Task: estimate the r²SCAN result for SnCd2SiO6 in No. 146.
Answer: formation energy from the elements -1.90 eV/atom